Computed values

At the a collision-limit estimate on CCSD(T)//PBE0-D3(BJ) level, the gas-phase reaction RhCp(CO)(PH3) → RhCp(PH3) + CO (remark: not checked against measurements; a species has a lower, rearranged form) shows an upper-limit estimate of log10(k∞ / s⁻¹) at T = 200 °C of -8.1, an upper-limit estimate of log10(k∞ / s⁻¹) at T = 300 °C of -3.5 and an upper-limit estimate of log10(k∞ / s⁻¹) at T = 400 °C of -0.2.

At the HSE06 level, the point defect Cᵢ in beta-silicon nitride (charge 0, spin 1, about Cs symmetry, nucleus: N with 3 Si at 1.71 to 1.73 Å, 3.92 Å from the atom with the most spin) shows a principal component of A(¹⁴N) with the smallest absolute value of 2.02 MHz, a nitrogen-14 hyperfine interaction tensor eigenvalue with the middle absolute value of 2.05 MHz, a ¹⁴N hyperfine A-tensor eigenvalue with the largest absolute value of 3.36 MHz and a core contribution to A_iso(¹⁴N) of -0.30 MHz.

At the r2SCAN level, an O atom (bonded to 2 In and 2 Zn at 1.97 to 2.17 Å) in InGaZnO₄ (amorphous) (quenched, defect-free, sample ID 4) (remark: such values missed their lab check; a learned potential made the glass) shows a ¹⁷O quadrupolar coupling constant C_Q of 3.34 MHz and an electric-field-gradient (EFG) asymmetry η of 0.87.

According to PBE0-D3(BJ), the gas-phase reaction InMe3(SMe2) → InMe3 + Me2S (remark: this method missed its lab check) has a bond dissociation energy at 298 K (as an enthalpy) of 55.3 kJ/mol and a reaction entropy at a temperature of 298 K and a pressure of 1 bar of 149 J/(mol K).

According to HSE06, an O atom (bonded to 2 Si at 1.62 to 1.63 Å with an angle of 139°; 3.3 Å from the defect's centre; 1.6 Å into the amorphous SiO2 from the interface) at a Si dangling bond (backed by three Si, a centre of the Pb family) (charge 0; spin moment 1 μB; 1.3 Å into the Si from the interface) in a stack of SiO2 on Si(001) (model 2) (remark: one small model of the interface) has an IAO partial charge on O in the ground state of -0.90 e.

At the r²SCAN on HSE06 geometries level, Fe on Ga's site next to interstitial H in wurtzite GaN (P63mc) (charge +1, spin 5/2, about C3v symmetry, nucleus: N with 1 Fe at 1.91 Å and 3 Ga at 1.95 to 1.99 Å, 1.91 Å from the atom with the most spin, mean of 3 alike) (remark: in a test radical the isotropic part was over 25% off the all-electron value) shows an a_iso(¹⁴N) of 5.37 MHz and a dipolar hyperfine coupling T of ¹⁴N (A∥ = A_iso + 2T) of 0.82 MHz.

At the PBEsol level, the (11 -1 1) free surface of rhodium metal (Fm-3m, #225) (off-cut from (100), not reconstructed) (remark: not checked against measurements) shows a workfunction of 5.11 eV.

At the harmonic transition-state theory on RPBE//rev-vdW-DF2 level, C₂H₅(ads) → CH₃CH(ads) + H(ads) on the Co(0001) surface shows a log10 k_fwd (s⁻¹) at 200 °C of 9.5, a log10 k_fwd (s⁻¹) at 300 °C of 10.2, a log10 k_fwd (s⁻¹) at 400 °C of 10.7 and a log10 of the backward rate constant in site⁻¹ s⁻¹ at 300 °C and unit coverages of 7.7.

According to LAK + Boltzmann transport with a constant mean free path, Ru₂Si₂Y (I4/mmm, #139) (DFT-r2SCAN optimised crystal structure) (remark: not checked against measurements) has a transverse Lorentz-force magnetoresistance Δρ/ρ (mean over three axes, B × MFP = 100 T nm) of 0.37 %, a transverse Lorentz-force magnetoresistance Δρ/ρ (mean over three axes, B × MFP = 1000 T nm) of 16 %, an orbital Δρ/ρ (B ∥ I, three-axis average, Bℓ = 100 T nm) of 0.14 % and an orbital Δρ/ρ (B ∥ I, three-axis average, Bℓ = 1000 T nm) of 6.7 %.

According to one-shot HSE06 on r²SCAN+rVV10 orbitals and geometries, a substrate-free TiO₂ film (tetragonal rutile, P42/mnm) with (101) orientation and 6 layers of cations (both in-plane lattice parameters strained by -2%, bare faces) (remark: not checked against measurements) has a surface energy σ (mean of both faces, relative to the equally strained crystal) of 1.14 J/m2.

At the ωB97M-V//r²SCAN+rVV10 level, the reaction Hf(MeCp)2Me2 → Hf(MeCp)2Me* + Me* (Hf(MeCp)2Me2 = dimethylbis(methylcyclopentadienyl)hafnium) on hydroxylated ZrO₂(-111) in the monoclinic phase, with 4.5 bridging OH/nm² (in-plane cell area 1.33 nm²) (remark: r2SCAN+rVV10 missed its lab check on barriers) shows an activation barrier from the adsorbed state of 0.66 eV and a transition-state energy relative to the separated reactants of -0.58 eV.

At the r2SCAN level, the Σ37 (610)[001] symmetric tilt grain boundary in diamond-cubic Ge (remark: not checked against measurements; may depend on the cell's size) shows a σGB (grain boundary energy) of 0.606 J/m2 and a BFV (boundary free volume per unit area) of 0.20 Å.